DFT results

When N$_{\mathrm{O}}$-H$_{\mathrm{i}}$ in bixbyite In$_{2}$O$_{3}$ (Ia-3, No. 206) (spin magnetic moments of 1 and 0 μB in charge states +1 and 0, respectively, metastable in charge state +1) is calculated with DFT-r2SCAN (remark: one charge is never the lowest (negative U); the host also self-traps holes; from an extrapolated curve; such barriers missed their lab check, and real ones can be far lower), the classical hole trapping barrier from configuration-coordinate potential energy curves, defect charge 0 before capture is 0.03 eV and the Marcus hole-capture barrier, q = 0 is 0.05 eV.
When Li on Ga's site next to a vacancy of O in β-Ga2O3 (C2/m) (on the Ga site with 6 O neighbours at a mean 2.00 Å and the O site with 3 Ga neighbours at a mean 1.87 Å, net spin 1 μB at charge -1 and 0 μB at charge -2, in a metastable form at charge -1) is calculated with DD-r2SCAN (remark: one charge is never the lowest (negative U); the host also self-traps holes; such barriers missed their lab check, and real ones can be far lower), the classical hole trapping barrier from configuration-coordinate potential energy curves, defect charge -2 before capture is 1.18 eV and the Marcus hole-capture barrier, q = -2 is 0.62 eV.